First-principles data

one Pb adatom on freestanding monolayer h-BN with a ring vacancy of six atoms by RPBE on r2SCAN+rVV10 geometries (remark: not checked against measurements; leaving the opening costs more) => barrier to pass through the sheet from where it lands 0.09 eV
one Si atom on a free-standing hexagonal BN monolayer with two adjacent atoms missing by RPBE-D3(0) on r2SCAN+rVV10 geometries (remark: r2SCAN+rVV10 missed the one such barrier measured; a trap on the path costs more to leave; only between two bound sites, not for getting free; leaving the opening costs more; partly strain, at r2SCAN+rVV10's lattice constant) => barrier to pass through the sheet from where it lands 0.31 eV
one Cs atom on a free-standing trigonal-prismatic (1H) WSe2 monolayer missing two adjacent Se atoms from its upper face by r2SCAN+rVV10 (remark: not checked against measurements) => barrier to pass through the sheet from where it lands (from above) 10.09 eV, barrier to pass through the sheet from where it lands (from below) 9.61 eV
one Cs atom on suspended single-layer 1H-NbS2 with two vertically aligned S vacancies, one per face by r2SCAN+rVV10 on rev-vdW-DF2 geometries (remark: not checked against measurements; noisy, as this method makes the sheet falsely magnetic) => barrier to pass through the sheet from where it lands 4.91 eV
one Hf atom on suspended single-layer 1H-MoTe2 with two vertically aligned Te vacancies, one per face by HSE06+rVV10 on r2SCAN+rVV10 geometries (remark: not checked against measurements; the saddle is unconfirmed; a trap on the path costs more to leave; leaving the opening costs more) => barrier to pass through the sheet from where it lands 0.77 eV
one S atom on free-standing monolayer 1H-MoS2 with two S vacancies, one in each face and as close as they can be by r2SCAN+rVV10 (remark: r2SCAN+rVV10 missed the one such barrier measured; bonds of the sheet break open; only between two bound sites, not for getting free; assumes that the spin changes freely; leaving the opening costs more; changing places with one of the sheet's atoms may be far easier) => barrier to pass through the sheet from where it lands 2.63 eV
Pb adatom on a free-standing 1T-TiS2 monolayer containing a single top-layer S vacancy by RPBE on r2SCAN+rVV10 geometries (remark: not checked against measurements; assumes that the spin changes freely) => barrier to pass through the sheet from where it lands (from above) 3.66 eV, barrier to pass through the sheet from where it lands (from below) 3.61 eV
one Nb atom on free-standing monolayer 1H-WS2 with O in place of one S of the upper face by r2SCAN+rVV10 (remark: not checked against measurements; a trap on the path costs more to leave; from below, a trap on the path costs more to leave; assumes that the spin changes freely) => barrier to pass through the sheet from where it lands (from above) 3.10 eV, barrier to pass through the sheet from where it lands (from below) 2.65 eV
one Zr atom on a substrate-free 1H-MoTe2 single layer with an isolated Te vacancy in the upper atomic plane of Te by RPBE on r2SCAN+rVV10 geometries (remark: not checked against measurements; from below, a trap on the path costs more to leave; leaving the opening costs more) => barrier to pass through the sheet from where it lands (from above) 4.40 eV, barrier to pass through the sheet from where it lands (from below) 0.26 eV
one Se atom on free-standing graphene with a divacancy whose 4 rim atoms each carry one H by rev-vdW-DF2 on r2SCAN+rVV10 geometries (remark: r2SCAN+rVV10 missed the one such barrier measured; the atom probably desorbs more easily than it passes; partly strain, at r2SCAN+rVV10's lattice constant) => barrier to pass through the sheet from where it lands 1.96 eV
one F guest atom on suspended monolayer graphene with a V2 vacancy in which the 4 rim carbons are replaced by N by r2SCAN+rVV10 (remark: r2SCAN+rVV10 missed the one such barrier measured; the atom probably desorbs more easily than it passes) => barrier to pass through the sheet from where it lands 2.06 eV
one V adatom on free-standing monolayer 1H-MoS2 with one Mo replaced by Nb by rev-vdW-DF2 on r2SCAN+rVV10 geometries (remark: not checked against measurements; assumes that the spin changes freely) => barrier to pass through the sheet from where it lands 3.08 eV
one Cl atom on a free-standing graphene sheet with a double-vacancy defect by rev-vdW-DF2 on r2SCAN+rVV10 geometries (remark: r2SCAN+rVV10 missed the one such barrier measured; bonds of the sheet break open; partly strain, at r2SCAN+rVV10's lattice constant) => barrier to pass through the sheet from where it lands 1.88 eV, energy relative to the free atom (at the transition state for passing through) 0.34 eV, energy relative to ½ Cl2 (at the transition state for passing through) 1.76 eV, energy relative to an adatom on the pristine sheet (at the transition state for passing through) 1.40 eV
single Sr atom on freestanding monolayer 1H-WS2 with one W and its six coordinating S atoms removed by RPBE on r2SCAN+rVV10 geometries (remark: not checked against measurements; the empty opening is metastable; leaving the opening costs more) => barrier to pass through the sheet from where it lands 0.94 eV
one Pb atom on free-standing monolayer 1T-HfS2 with one S vacancy in the upper face by r2SCAN+rVV10 (remark: not checked against measurements) => barrier to pass through the sheet from where it lands (from above) 4.71 eV, barrier to pass through the sheet from where it lands (from below) 3.27 eV
one Nb atom on free-standing monolayer GaSe with one Se vacancy in the upper face by rev-vdW-DF2 on r2SCAN+rVV10 geometries (remark: not checked against measurements; a trap on the path costs more to leave; from below, a trap on the path costs more to leave; assumes that the spin changes freely; leaving the opening costs more; this method shows no barrier at that structure) => barrier to pass through the sheet from where it lands (from below) -0.15 eV
one vanadium atom on an unsupported 1T-ZrS2 monolayer with two sulfur vacancies, one on each side, at the closest possible distance by RPBE on r2SCAN+rVV10 geometries (remark: not checked against measurements; the empty opening is metastable; assumes that the spin changes freely) => barrier to pass through the sheet from where it lands 1.47 eV
one Ca atom on suspended single-layer 1H-MoSe2 with two vertically aligned Se vacancies, one per face by RPBE on r2SCAN+rVV10 geometries (remark: not checked against measurements) => barrier to pass through the sheet from where it lands 3.97 eV
one Zr atom on substrate-free monolayer 1H-MoSe2 with one vacant Mo site by RPBE on r2SCAN+rVV10 geometries (remark: not checked against measurements; a trap on the path costs more to leave; leaving the opening costs more) => barrier to pass through the sheet from where it lands 0.12 eV
Cd adatom on a free-standing 1T-HfS2 monolayer containing a single top-layer S vacancy by RPBE on r2SCAN+rVV10 geometries (remark: not checked against measurements) => barrier to pass through the sheet from where it lands (from above) 3.86 eV, barrier to pass through the sheet from where it lands (from below) 3.35 eV
one gallium atom on an unsupported 1T-HfSe2 monolayer with two selenium vacancies, one on each side, at the closest possible distance by rev-vdW-DF2 on r2SCAN+rVV10 geometries (remark: not checked against measurements; may not be converged; the empty opening is metastable; assumes that the spin changes freely; leaving the opening costs more) => barrier to pass through the sheet from where it lands 0.24 eV
single In adatom on suspended graphene with one C vacancy, biaxially stretched by 4% by rev-vdW-DF2 on r2SCAN+rVV10 geometries (remark: not checked against measurements; assumes that the spin changes freely; leaving the opening costs more) => barrier to pass through the sheet from where it lands 1.57 eV
In adatom on freestanding pristine 1H-MoS2 monolayer, biaxially stretched by 4% by rev-vdW-DF2 on r2SCAN+rVV10 geometries (remark: not checked against measurements) => barrier to pass through the sheet from where it lands 4.66 eV
single B atom on free-standing 1H-MoS2 (monolayer), O_S substitutional defect on the upper face by rev-vdW-DF2 on r2SCAN+rVV10 geometries (remark: r2SCAN+rVV10 missed the one such barrier measured; bonds of the sheet break open; a trap on the path costs more to leave; only between two bound sites, not for getting free; partly strain, at r2SCAN+rVV10's lattice constant) => barrier to pass through the sheet from where it lands (from above) 1.30 eV, barrier to pass through the sheet from where it lands (from below) 1.38 eV
one Cd atom on free-standing monolayer 1H-WS2 with two neighbouring S vacancies in the upper face by HSE06+rVV10 on r2SCAN+rVV10 geometries (remark: not checked against measurements; assumes that the spin changes freely) => barrier to pass through the sheet from where it lands (from above) 5.69 eV, barrier to pass through the sheet from where it lands (from below) 5.45 eV
one H atom on defective freestanding ML h-BN (single V_N), relaxed defect asymmetric between its two sides, one designated the upper by r2SCAN+rVV10 (remark: r2SCAN+rVV10 missed the one such barrier measured; only between two bound sites, not for getting free; leaving the opening costs more) => barrier to pass through the sheet from where it lands (from above) 1.92 eV, barrier to pass through the sheet from where it lands (from below) 1.92 eV
one rhenium atom on an unsupported 1T-TiS2 monolayer with two sulfur vacancies, one on each side, at the closest possible distance by RPBE on r2SCAN+rVV10 geometries (remark: not checked against measurements; the empty opening is metastable; a trap on the path costs more to leave; assumes that the spin changes freely) => barrier to pass through the sheet from where it lands 0.97 eV
isolated H atom on free-standing pristine single-layer 1H-WS2 by rev-vdW-DF2 on r2SCAN+rVV10 geometries (remark: r2SCAN+rVV10 missed the one such barrier measured; bonds of the sheet break open; the atom probably desorbs more easily than it passes; partly strain, at r2SCAN+rVV10's lattice constant) => barrier to pass through the sheet from where it lands 0.90 eV
Ca adatom on a free-standing 1T-HfSe2 monolayer containing a single top-layer Se vacancy by rev-vdW-DF2 on r2SCAN+rVV10 geometries (remark: not checked against measurements; may not be converged) => barrier to pass through the sheet from where it lands (from above) 2.80 eV, barrier to pass through the sheet from where it lands (from below) 2.69 eV
Sr adatom on a free-standing 1T-HfS2 monolayer containing a single top-layer S vacancy by RPBE on r2SCAN+rVV10 geometries (remark: not checked against measurements; the path didn't fully converge; assumes that the spin changes freely) => barrier to pass through the sheet from where it lands (from above) 3.26 eV, barrier to pass through the sheet from where it lands (from below) 2.89 eV